{"compound": "AuTi3", "space_group": "P4/mmm, tetragonal", "system": "+2% (001) biaxial strain", "method": "r2SCAN", "density of electronic states g(E) within roughly 0.2 eV on either side of the Fermi level [states/eV per atom]": 0.959, "mean carrier speed at the Fermi energy [10⁵ m/s]": 2.307, "strain-induced change in total energy [meV/atom]": 3.103, "mean biaxial stress (tension positive) [GPa]": 1.136}